Simulation summary

When NbNiSn in P63/mmc is calculated with PET-OMat-S (machine-learned potential), the formation energy is -0.17 eV/atom. We ran PBEsol on TaMoRhPt in Pmmm and found that its formation energy is -0.49 eV/atom.